DFT results

Formula, System, Theory, Remark, Result
hydroxylated (0001) slab of wurtzite ZnO (bridging OH: 5.6 nm⁻²), "surface Zn atom (bonded to 4 O; 1.3 Å below the adsorbate-free surface's top heavy atom) beside intact adsorbed iPrOH, surface coverage 0.92 nm⁻²", PBEsol ΔSCF on r²SCAN+rVV10 geometries, "the slab has an unscreened polarization field; the slab's own field lowers the top's lines by roughly 0.2 eV against the substrate's; its calibration, in a metal, may not carry over; at best metastable, as a reacted form is lower; a bond of the surface opens", "core-level Zn 2p3/2 binding energy (from the vacuum level of the adsorbate-free surface, calibrated to one measured line) 1024.66 eV"
clean Pt(111) surface, "Zn atom (in C2H5Zn; bonded to C, and to 3 Pt of the surface) of the adsorbed product of the step ZnEt2 → ZnEt* + Et*, surface coverage 0.94 nm⁻²", r²SCAN ΔSCF on r²SCAN+rVV10 geometries, "its lab check passed, but had no case like this; the program warned about the relaxation's electronic state; its calibration, in a metal, may not carry over; the product may have lower forms", "core-level Zn 2p3/2 binding energy (from the Fermi level, calibrated to one measured line) 1020.62 eV"
bare zinc-blende ZnS(110), "surface Zn atom (bonded to 3 S, and to O of the adsorbate; 0.3 Å below the adsorbate-free surface's top heavy atom) beside intact adsorbed MeOH, surface coverage 0.82 nm⁻²", PBEsol ΔSCF on r²SCAN+rVV10 geometries, "its lab check passed, but had no case like this; its calibration, in a metal, may not carry over", "core-level Zn 2p3/2 binding energy (from the vacuum level of the adsorbate-free surface, calibrated to one measured line) 1027.05 eV"